Calculated properties

Compound, Symmetry, System, Method, Remark, Result
lanthanum in place of an nickel atom in amorphous Ni₅₀Zr₅₀, -, "mean across local environments, one per site", RPBE on r²SCAN geometries, the same calculation in r2SCAN missed its lab check; a learned potential made the glass; only 1 site gave a value; sites were chosen for an easy hop of the host's atom, activation energy offset from nickel self-diffusion by vacancy hopping (migration energy difference minus vacancy binding energy) -0.61 eV
amorphous In-Ga-Zn-O (In:Ga:Zn = 2:1:2), -, "O atom (bonded to 1 In and 2 Zn; 2.94 Å from the defect) at interstitial H (charge +1; as a hydroxyl; nearest metals Zn at 2.5 Å, Ga at 2.5 Å, Zn at 2.5 Å, In at 2.7 Å and In at 2.7 Å)", r2SCAN meta-GGA, "not checked against measurements; a learned potential made the glass; includes a lasting rearrangement of the glass; without the cell's charged background, about 0.2 eV higher per unit of positive charge; with the core hole its sign may differ", "O 1s binding energy shift without final-state effects, relative to the O average in the defect-free film -0.15 eV; ΔE_B(O 1s, initial state) with respect to the same site in the defect-free cell -0.15 eV"
monoclinic zirconium(IV) oxide, P2₁/c, "defect pair of Sr replacing Zr and Ta replacing Zr, charge 0, spin 1/2, about C1 symmetry, nucleus: Ta with 7 O at 1.86 to 2.26 Å, part of the defect, 3.92 Å from the atom with the most spin", r²SCAN on HSE06 geometries, this charge is never the stable one, Voronoi spin population of the atom 0.000 electrons
wurtzite gallium mononitride, -, "defect pair of Be replacing Ga and a vacant Ga site, total magnetization (μB): 1 for q = +1, 0 for q = 0, metastable minimum for q = 0", DD-r²SCAN, "the same atoms are lower as another defect; from an extrapolated curve; such barriers missed their lab check, and real ones can be far lower", "ΔE_b for hole capture, q = 0 (classical, from potential energy curves along the configuration coordinate) 0.66 eV"
HfZrO4, Pc, "Ta on Hf's site next to interstitial H, polar orthorhombic phase, Hf and Zr in alternate (001) planes, charge +1, spin 1/2, about C1 symmetry, nucleus: H with 1 O at 0.98 Å, 1 Zr at 2.42 Å and 1 Hf at 2.44 Å, part of the defect, 2.74 Å from the atom with the most spin", r²SCAN on HSE06 geometries, this charge is never the stable one, A_iso(¹H) 3.42 MHz; ¹H anisotropic hyperfine constant b (A∥ = a + 2b) 4.55 MHz; Voronoi spin population of the atom 0.021 electrons
bare AlN(101̄0) surface with no adsorbates, -, "band of the antisymmetric Al-N stretch of N bonded to three Al and Hf (mixed with the Hf-N stretch of N bonded to three Al and Hf; the highest in wavenumber of 3 such; one mode per cell) at the reacting site after the step Hf(NMe2)4 → Hf(NMe2)3* + NMe2*, supercell cross-section 0.9 nm²", HSE06-D3(BJ), "not checked against measurements; this method's intensities are noisy here, and weak ones by twofold or more; the product may have lower forms", IR intensity per cell from the dynamic dipole normal to the surface 49 km/mol
isolated Pd adatom at the B-type step (triangular microfacet) on Cu(111), -, -, transition-state theory on r²SCAN+rVV10, "this method missed its lab check on barriers; the prefactor is assumed, and may be tenfold off", push-out rate per path for descending the step at 25 °C 3.9e+10 s⁻¹; push-out rate per path for descending the step at 100 °C 8.4e+10 s⁻¹
C vacancy near the interface of SiO₂ on the (11̄00) face of 4H-SiC, -, "interface 1, 2.0 Å deep in SiC (4H polytype), site with Si coordination number 4", HSE06 hybrid DFT, one site in one model, net spin magnetic moment in charge state -2 0.00 μB; nearest Si–Si spacing across the vacancy for q = -2 2.40 angstrom
amorphous In-Ga-Zn-O (In:Ga:Zn = 1:3:2), -, O atom (of those within 4 Å) whose 1s level changes most at interstitial H (charge -1), r²SCAN ΔSCF, "not checked against measurements; a learned potential made the glass; without the cell's charged background, about 0.2 eV higher per unit of positive charge; some sites aren't minima in HSE06; some sites include a lasting rearrangement of the glass; most sites probably have a lower form", "O 1s ⟨ΔE_b⟩ over 31 sites (zero at the mean O binding energy of the film without defects) -0.32 eV; XPS binding-energy shift of O 1s from the oxygen average in the defect-free film (lowest value among 31 sites) -1.07 eV; ΔBE(O 1s) relative to the O mean in the defect-free film (max of 31 sites) 0.32 eV; ΔE_B(O 1s) averaged over the 8 sites with a first coordination shell of 2 Ga and 1 Zn, measured from the mean O value in the film without defects 0.02 eV; ΔE_B(O 1s) averaged over the 3 sites with a first coordination shell of 2 Ga and 2 Zn, measured from the mean O value in the film without defects -0.06 eV; O 1s ⟨ΔE_b⟩ over the 3 sites with bonds to 1 In, 2 Ga and 1 Zn (zero at the mean O binding energy of the film without defects) 0.00 eV"
the reaction CH3CH2I* → CH2CH2I* + H* on Ru(0001) precovered with 2.0 CH2CHCHCH2 per nm², -, 1.02 nm² cell, harmonic transition-state theory on r²SCAN+rVV10//rev-vdW-DF2, the same calculation in rev-vdW-DF2 missed its lab check on clean surfaces' barriers; the saddle is mainly another motion than the bond's breaking; further bonds break past the saddle, log10 k_f(200 °C) in s⁻¹ 12.1; log10 k_f(300 °C) in s⁻¹ 12.2; log10 k_f(400 °C) in s⁻¹ 12.2
unsupported (0001) slab of corundum-type α-Al₂O₃ (space group R3̄c) containing 7 cation layers, -, "Miller indices w.r.t. a = 4.8, b = 4.8, c = 13.0 Å, 2 by 2 supercell, clean, 1 V_O and 2 Mg_Al per 78 Å², dopants in the outermost cation plane", r²SCAN+rVV10, not checked against measurements, "mean change on doping in the bond vectors of cation layer 1, counted from the face near the dopants 0.31 angstrom; mean change on doping in the bond vectors of cation layer 2, counted from the face near the dopants 0.12 angstrom; mean change on doping in the bond vectors of cation layer 3, counted from the face near the dopants 0.03 angstrom; mean change on doping in the bond vectors of cation layer 4, counted from the face near the dopants 0.01 angstrom; mean change on doping in the bond vectors of cation layer 5, counted from the face near the dopants 0.00 angstrom; mean change on doping in the bond vectors of cation layer 6, counted from the face near the dopants 0.00 angstrom"
m-hafnium(IV) oxide, -, "defect pair of Sn replacing Hf and Li at an interstitial site, in the q = +1 charge state", r2SCAN meta-GGA, "such values missed their lab check, which had only other elements", initial-state Hf 4f core-level binding energy shift relative to the pristine crystal for an atom 3.0 Å from the defect center 0.16 eV; average change in hafnium 4f binding energy from its perfect-crystal value for 2 atoms 3.4 Å from the defect center (initial-state approximation) 0.24 eV; initial-state Hf 4f core-level binding energy shift relative to the pristine crystal for an atom 3.6 Å from the defect center 0.32 eV; initial-state Hf 4f core-level binding energy shift relative to the pristine crystal for an atom 3.7 Å from the defect center 0.26 eV